First-principles data

Calculations on tin on the arsenic site in α-As2Te3 (4i site, CN = 6 (Te), mean d = 2.87 Å) with DD-RSH-CAM (remark: a charge may not be stable; this method missed its lab check on levels) yield a no-phonon line energy for hole trapping by the defect in charge state -1 of 0.38 eV, an E_rel (h⁺ capture at q = -1) of 0.08 eV, an emission maximum assuming radiative hole capture by a center of charge -1 of 0.30 eV and an emission bandwidth at room temperature for hole capture by a center of charge -1 of 0.16 eV.
Calculations on H interstitial in amorphous In-Ga-Zn-O (In:Ga:Zn = 2:1:2) (mean over samples, Fermi level at the conduction band minimum, against ½H2) with HISS (remark: a learned potential made the glass; not checked against measurements) yield an E_form (q = +1, most stable site) of -1.07 eV and a ΔEf(q = -1) at the lowest-energy site, with q = -1 limited to the hydride of 0.46 eV.
With HSE06 on r²SCAN geometries, we obtain for an ordered alloy with Be on 1 of 8 Al sites in AlN [P63mc] (wurtzite structure, neutral Al7BeN8 cell of symmetry P3m1, in tension along [0001], other stresses relaxed) (remark: not checked against measurements; earlier instabilities weren't tested) a tensile σ_ideal (estimated at r2SCAN ε_peak) of 33.2 GPa.
Calculations on a single gas-phase pair of neutral As and Cs atoms (ΔE = E_pair − ΣE_atom, lowest electronic state identified) with scalar-relativistic Hartree-Fock (remark: not checked against measurements) yield a pair potential V(r) at r = 0.7 Å of 892.2 eV, a pair potential V(r) at r = 0.8 Å of 545.2 eV, a pair potential V(r) at r = 0.9 Å of 341.3 eV, a pair potential V(r) at r = 1 Å of 223.0 eV, a pair potential V(r) at r = 1.1 Å of 151.0 eV and a pair potential V(r) at r = 1.2 Å of 104.4 eV.
With RPBE + defect scattering theory, we obtain for off-center N on the Ti site in titanium silicide (TiSi2) [Fddd] (cell axes in order of increasing length a, b, c) (remark: not checked against measurements) a Δρ0,avg/c in the dilute limit of 27.4 μΩ cm per at.%.
Calculations on a Si atom (bonded to C and 3 Cl, and to Si of the surface) of intact adsorbed SiMeCl3 on bare (010) surface of NiSi (space group Pnma, b < a and b < c) (adsorbed at a surface density of 0.89 × 10¹⁴ per cm²) with PBEsol ΔSCF on r²SCAN+rVV10 geometries (remark: its lab check passed, but had no case like this; the thin slab distorts; the surface is metastable, as it has a lower form; at best metastable, as a reacted form is lower) yield a Si 2p3/2 core-level binding energy relative to EF (calibrated against one experimental peak) of 101.35 eV and a Si 2p3/2 chemical shift referenced to the substrate's own Si 2p3/2 line of 1.58 eV.
With DFT-r2SCAN, we obtain for carbon on the oxygen site in magnesium oxide (MgO) (q = -2) a C off-site displacement Δr of 0.00 angstrom.
Calculations on the band of the symmetric P-H stretch of PH2 bonded to Si (one mode per cell) at the reacting site after the step PH3(g) → PH2* + H* (at two neighbouring top atoms (bare Si and bare Si)) on (111)-oriented silicon with hydrogen surface termination outside the reaction site (simulation cell of 1.2 nm²) with rev-vdW-DF2 (remark: not checked against measurements; the product may have lower forms) yield an infrared intensity per cell for polarization perpendicular to the surface of 2.6 km/mol.
With HSE06 on r²SCAN geometries, we obtain for an O atom (bonded to 2 Ga and 1 Zn at 1.83 to 1.94 Å) in amorphous oxide with a metal composition of In:Ga:Zn = 1:3:2 (melt-quench model no. 2, without defects) (remark: such values missed their lab check; a learned potential made the glass) a ¹⁷O quadrupole coupling constant (C_Q) of 5.19 MHz.
Calculations on C segregant at the O-terminated Ir(111)/SiO2(0001) coincidence interface (SiO2 as α-quartz) (one impurity atom per 0.83 nm², near-coincidence match of 13:4 surface cells, in-plane rotation 13.9°, misfit accommodated by straining SiO2 -0.4% and -0.4%) with DFT-r2SCAN (remark: not checked against measurements; an idealized interface, with no sites tried inside the SiO2; the partner has distorted; a lower, rearranged form isn't counted; the fracture surfaces are metastable; the bare oxygen-rich face may have a lower form) yield a fracture-surface segregation energy of an interstitial solute relative to bulk Ir, solute on the Ir side (negative if bound) of -2.42 eV.
With HSE06-D3(BJ)//r²SCAN+rVV10, we obtain for the reaction O-H* + O-GaMe2* → (O)2GaMe* + CH4 (later ligand exchange; following O-H* + GaMe3 → O-GaMe2* + CH4; the grafted Ga is bonded to one O and one OH of the surface) on hydroxylated rutile SnO2(110) with 4.7 terminal OH and 4.7 bridging OH per nm² (surface supercell of 1.29 nm²) (remark: not checked against measurements; other bonds change too; sensitive to the slab's thickness) a net reaction energy to the desorbed, separated products of 0.77 eV, a reaction energy to the adsorbed products, before desorption of 0.72 eV and a desorption energy of the volatile product of 0.04 eV.
With ωB97M-V//r²SCAN+rVV10, we obtain for the reaction aniline → NHPh* + H* (by N-H scission, opening one of the surface's Si-O bonds) on SiO2 (amorphous, Si-CH3 surface density 4.1/nm²) (supercell area of 1.45 nm²) (remark: not checked against measurements; may include the release of crowding strain; one patch of a glass that a learned potential made; the slab may have a lower form) a final-state energy with products adsorbed, relative to reactants at infinite separation of -0.50 eV.
Calculations on the gas-phase dissociative ionization e⁻ + SnEtCl3 → SnEtCl2⁺ + Cl + 2 e⁻ with ωB97M-V//ωB97X-D3(BJ) (remark: not checked against measurements) yield a 0 K thermochemical threshold energy of 11.42 eV.
With RPBE-D3//r²SCAN+rVV10, we obtain for Ta(NtBu)(NEt2)3 adsorbed on amorphous HfO2 with 6.7 OH per nm² (molecular adsorption, coverage 0.42 nm⁻²) (remark: not checked against measurements; one small patch, and a learned potential made the glass; at best metastable, as a reacted form is lower in r2SCAN+rVV10) an energy of adsorption, negative when adsorption is favorable of -1.55 eV.
With HSE06 on r²SCAN+rVV10 geometries, we obtain for polar orthorhombic (Pca21) HfO2 with Si on 6.25% of the cation sites (ε = -3% (biaxial), (001) film, Hf30Si2O64 SQS supercell, uniform P reversal, spacer and polar layers trading places) (remark: not checked against measurements) a ferroelectric switching energy barrier of 85.4 meV per formula unit.
With DFT-r2SCAN, we obtain for the fcc Rh(111)/rocksalt TiN(001)/fcc Rh(111) heterostructure with a TiN thickness of 4 atomic planes (written from the bottom layer up, lattice-matched with 16:11:16 surface cells, strains up to 1.6%, close-packed rows misoriented by 4° at the lower interface and 4° at the upper, upper lead a twin of the lower) (remark: this method missed its lab check; an idealized interface; it has moments that may be an artifact) an adhesion energy between the TiN and the upper Rh of 2.12 J m⁻².
With r²SCAN+rVV10, we obtain for the reaction Si-O + HF → Si-F + H-O of one molecule with one Si-O bond in Si4O5N2 glass (at a typical Si–O–Si linkage of 167°, breaking bond 1.61 Å, target Si bonded to 2 O and 2 N, leaving O to 2 Si) (remark: this method missed its lab check on reaction energies; a learned potential made the glass) a ΔG_rxn (25 °C, each gas at 1 bar) of 0.67 eV, a ΔG_rxn (400 °C, each gas at 1 bar) of 1.24 eV and a ΔG_rxn (900 °C, each gas at 1 bar) of 1.99 eV.
With PBE0-D3(BJ)//ωB97X-D3(BJ), we obtain for the gas-phase ion-pair formation e⁻ + InMe2(NHMe) → InMe(NHMe)⁺ + CH3⁻ + e⁻ (remark: not checked against measurements) a 0 K thermochemical threshold energy of 8.83 eV.
With one-shot HSE06 on r²SCAN+rVV10 orbitals and geometries, we obtain for an unsupported (101) nanosheet comprising 4 cationic layers of orthorhombic Pca21-ZrO2 (polar axis: c, supercell: 1×2, negative-to-positive face transfer: 1 O²⁻ per 74 Å²) (remark: this method missed its lab check; it may have no barrier to the lower form; only metastable; the k-mesh can miss a band edge) a depth of the bulk valence band maximum below the vacuum level of the positive polar face of 7.59 eV and an ionisation energy from the bulk band edge (polarisation's negative face) of 7.63 eV.
Calculations on a Ga atom (neighbours O at 1.83, 1.84 and 1.91 Å; H at 1.73 Å; nearest metal Zn at 2.76 Å; 1.73 Å from the defect) at an O vacancy holding one H (charge 0; as H on metal; the missing O was bonded to 2 Ga and 1 Zn; nearest metals Ga at 1.8 Å, Ga at 2.0 Å, Zn at 2.4 Å, Ga at 3.6 Å and Ga at 3.7 Å) in amorphous Ga-Zn oxide (Ga:Zn = 1:1) with DFT-r2SCAN (remark: not checked against measurements; a learned potential made the glass; this method's Ga and In couplings were 30 to 70% too small in two measured radicals; the isotropic part lacks core polarization; this form is never the stable one in HSE06) yield a Fermi contact term of the ⁶⁹Ga nucleus of 121 MHz, a ⁶⁹Ga principal HFCC (smallest in magnitude) of 97.0 MHz, an intermediate-magnitude principal value of the ⁶⁹Ga hyperfine tensor of 100 MHz and a largest-magnitude principal value of the ⁶⁹Ga hyperfine tensor of 166 MHz.
With RPBE//rev-vdW-DF2, we obtain for the dissociation of adsorbed CH3N into adsorbed CH2N and H on the Al/Ir-terminated IrAl(110) surface (remark: not checked against measurements) an energy of reaction with all species adsorbed separately of -0.16 eV.
With transition-state theory on PBEsol with r²SCAN+rVV10's prefactor, we obtain for Co/graphene (single adatom) (remark: the same calculation in r2SCAN+rVV10 missed its lab check on barriers; the search for paths was incomplete; a saddle lies slightly off the traced path; functionals disagree on its spin) a rate constant k_hop(25 °C) per path, easiest direction of 46 s⁻¹, a rate constant k_hop(100 °C) per path, easiest direction of 7300 s⁻¹, a rate constant k_hop(250 °C) per path, easiest direction of 2.3e+06 s⁻¹ and a rate constant k_hop(400 °C) per path, easiest direction of 5.7e+07 s⁻¹.
Calculations on gaseous TiMeCl (name: chloro(methyl)titanium) with binary-encounter-Bethe (BEB) theory on Hartree-Fock orbitals with an ωB97M-V threshold (remark: not checked against measurements; Hartree-Fock's electronic state may differ from DFT's) yield a maximum total electron-impact ionization cross section of 10.3 Å² and an electron impact energy at maximum σ_ion of 70 eV.
With DFT-PBEsol, we obtain for anatase-type TiO2 with Ti-site co-doping by 1 Al and 1 V per 8 formula units (lowest-energy configuration found, zero stress, space group P2) (remark: not checked against measurements) a lowest zone-centre optical mode frequency (24-atom cell, LO–TO splitting neglected) of 39 1/cm and a highest Γ-point optical phonon frequency (24-atom cell, without LO-TO splitting) of 823 1/cm.